r²SCAN gives Ca4GeN4 in P21/c a mass per unit volume of 3.47 g/cm^3, a formation energy ΔEcp relative to the most competing phases of -31 meV atom⁻¹ and an E_coh per atom of 4.48 eV per atom. r²SCAN gives VSbO5 in Cmcm, no. 63 a mass per unit volume of 3.72 g/cm^3, a formation energy ΔEcp relative to the most competing phases of 21 meV atom⁻¹ and an E_coh per atom of 5.02 eV per atom. Experiment gives Sc2Se3 (Fddd) a cohesive energy of 4.91 eV per atom (heats of formation). Experiment gives Sc2Se3 (Sc2S3 type, orthorhombic, Fddd) a density of 4.55 g/cm³ (298 K). r²SCAN gives Sc2Se3 in P-31m, no. 162 a mass per unit volume of 4.46 g/cm^3, a formation energy ΔEcp relative to the most competing phases of 46 meV atom⁻¹ and an E_coh per atom of 5.05 eV per atom. PBEsol predicts that HfNbN2 in P63/mmc, no. 194 has a mass per unit volume of 11.38 g/cm^3 and a D(EF) of 0.48 per eV per atom. r²SCAN+D4 gives CuSe2Cl in P21/c, no. 14 a mass per unit volume of 4.52 g/cm^3 and a formation energy ΔEcp relative to the most competing phases of -28 meV atom⁻¹. r²SCAN gives NaMoO3 in P63/mmc, no. 194 a mass per unit volume of 4.37 g/cm^3, a formation energy ΔEcp relative to the most competing phases of 195 meV atom⁻¹, an E_coh per atom of 5.05 eV per atom and a D(EF) of 0.30 per eV per atom. r²SCAN+rVV10 predicts that Mg2P2Se6 in P21/c, no. 14 has a mass per unit volume of 4.26 g/cm^3 and an E_coh per atom of 3.32 eV per atom. PBEsol gives HfTcH in P4/mmm, no. 123 a mass per unit volume of 12.60 g/cm^3 and a D(EF) of 0.46 per eV per atom. r²SCAN predicts that Mg2GaB2 in P63/mmc has a mass per unit volume of 3.51 g/cm^3, a formation energy ΔEcp relative to the most competing phases of 42 meV atom⁻¹, an E_coh per atom of 3.86 eV per atom and a D(EF) of 0.28 per eV per atom. r²SCAN predicts that TlAuZrTe3 in Cmc21, no. 36 has a mass per unit volume of 7.99 g/cm^3, a formation energy ΔEcp relative to the most competing phases of 20 meV atom⁻¹ and an E_coh per atom of 3.65 eV per atom. r²SCAN gives Th8C in Fm-3m, no. 225 a mass per unit volume of 11.64 g/cm^3 and an E_coh per atom of 6.19 eV per atom. r²SCAN gives DyWN2 in P63/mmc, no. 194 a mass per unit volume of 13.43 g/cm^3, a formation energy ΔEcp relative to the most competing phases of 320 meV atom⁻¹ and a D(EF) of 0.40 per eV per atom. In the lab, Pb3MgNb2O9 (perovskite, Pm-3m) shows a density of 8.12 g/cm³ (theoretical density). r²SCAN gives Pb3MgNb2O9 in P-3m1 a mass per unit volume of 8.24 g/cm^3, a formation energy ΔEcp relative to the most competing phases of 33 meV atom⁻¹ and an E_coh per atom of 5.53 eV per atom. r²SCAN gives MgIr in Pm-3m, no. 221 a mass per unit volume of 12.19 g/cm^3, an E_coh per atom of 4.71 eV per atom and a D(EF) of 0.75 per eV per atom. r²SCAN+rVV10 gives PdSeS in P-3m1 a mass per unit volume of 6.44 g/cm^3, an E_coh per atom of 3.68 eV per atom and a D(EF) of 0.351 per eV per atom. r²SCAN gives CaPdCd in P-62m, no. 189 a mass per unit volume of 6.44 g/cm^3, a formation energy ΔEcp relative to the most competing phases of -8 meV atom⁻¹, an E_coh per atom of 3.04 eV per atom and a D(EF) of 0.36 per eV per atom. r²SCAN gives MoReO6 in Fm-3m a mass per unit volume of 5.87 g/cm^3, a formation energy ΔEcp relative to the most competing phases of 24 meV atom⁻¹, an E_coh per atom of 5.67 eV per atom and a D(EF) of 0.16 per eV per atom. When Ba3(AsO4)2 (R-3m) is measured, the density is 5.612 g/cm³ (trigonal). r²SCAN gives Ba3(AsO4)2 in R-3m, no. 166 a mass per unit volume of 5.57 g/cm^3 and an E_coh per atom of 5.18 eV per atom. r²SCAN predicts that NaCd2 in P6/mmm, no. 191 has a mass per unit volume of 5.78 g/cm^3, a formation energy ΔEcp relative to the most competing phases of 25 meV atom⁻¹, an E_coh per atom of 1.19 eV per atom and a D(EF) of 0.36 per eV per atom. r²SCAN predicts that Sr2LaNbO6 in R3, no. 146 has a mass per unit volume of 5.44 g/cm^3 and an E_coh per atom of 6.38 eV per atom. As measured, PtO2 (phase not stated) has a density of 10200 kg/m³, or 10.2 g/cm³ (298 K). r²SCAN gives beta-PtO2 a mass per unit volume of 11.73 g/cm^3, a formation energy ΔEcp relative to the most competing phases of -171 meV atom⁻¹ and an E_coh per atom of 4.41 eV per atom. r²SCAN+rVV10 gives Cs2Ti2O5 in R-3m, no. 166 a mass per unit volume of 4.19 g/cm^3, a formation energy ΔEcp relative to the most competing phases of 104 meV atom⁻¹ and an E_coh per atom of 5.70 eV per atom. Experimentally, PdAl (Pm-3m) has a density of 7.812 g/cm³ (cubic, phase stable above 1128 K, X-ray). r²SCAN predicts that B2 PdAl in Pm-3m has a mass per unit volume of 7.80 g/cm^3, an E_coh per atom of 4.74 eV per atom and a D(EF) of 0.297 per eV per atom. r²SCAN+rVV10 predicts that Zn2I3Cl in C2 has a mass per unit volume of 4.47 g/cm^3, a formation energy ΔEcp relative to the most competing phases of 17 meV atom⁻¹ and an E_coh per atom of 2.35 eV per atom. r²SCAN+rVV10 gives KVO2F2 in P21/m, no. 11 a mass per unit volume of 3.05 g/cm^3, a formation energy ΔEcp relative to the most competing phases of 16 meV atom⁻¹ and an E_coh per atom of 5.09 eV per atom. r²SCAN+rVV10 predicts that CsBr3 in Pnma, no. 62 (spin-unpolarized) has a mass per unit volume of 4.08 g/cm^3 and an E_coh per atom of 2.41 eV per atom. As measured, CsCaI3 (Pnma) has a density of 4.1 g/cm³ (single crystal). r²SCAN gives CsCaI3 in Pm-3m, no. 221 a mass per unit volume of 3.91 g/cm^3, a formation energy ΔEcp relative to the most competing phases of 21 meV atom⁻¹ and an E_coh per atom of 3.15 eV per atom. PBE predicts that L10 TaIr has a mass per unit volume of 19.24 g/cm^3, a formation energy ΔEcp relative to the most competing phases of -10 meV atom⁻¹, an E_coh per atom of 8.33 eV per atom and a D(EF) of 0.73 per eV per atom. r²SCAN+rVV10 gives ZnWN2 in R3m, no. 160 a mass per unit volume of 11.04 g/cm^3, a formation energy ΔEcp relative to the most competing phases of 6 meV atom⁻¹ and an E_coh per atom of 5.41 eV per atom. r²SCAN+rVV10 gives RaCd2As2 in P-3m1, no. 164 a mass per unit volume of 7.05 g/cm^3, a formation energy ΔEcp relative to the most competing phases of 10 meV atom⁻¹ and an E_coh per atom of 2.82 eV per atom. r²SCAN+rVV10 gives Au2Se in P4/nmm, no. 129 a mass per unit volume of 10.91 g/cm^3, a formation energy ΔEcp relative to the most competing phases of 106 meV atom⁻¹ and an E_coh per atom of 3.40 eV per atom. r²SCAN gives PmTiSbO6 in P312, no. 149 a mass per unit volume of 5.78 g/cm^3 and a formation energy ΔEcp relative to the most competing phases of 9 meV atom⁻¹.